DFT results

Crystal; System; Method; Remark; O K-edge XAS onset shift vs. the same atom in the defect-free structure [eV]; O K-edge XAS centroid shift vs. the same atom in the defect-free structure [eV]
amorphous Ga-Zn-O with Ga:Zn = 1:2; "O atom (neighbours Zn at 1.97 Å (which has 4 O), Zn at 1.97 Å (4 O), Zn at 1.98 Å (4 O), Zn at 2.25 Å (4 O); 2.31 Å from the defect) at an O vacancy (charge 0; the missing O was bonded to 4 Zn; nearest metals Zn at 1.7 Å, Zn at 1.8 Å, Zn at 2.0 Å, Zn at 3.1 Å and Zn at 3.3 Å)"; LAK with a full core hole on r²SCAN geometries; "such values missed their lab check; a learned potential made the glass"; -0.12; -0.13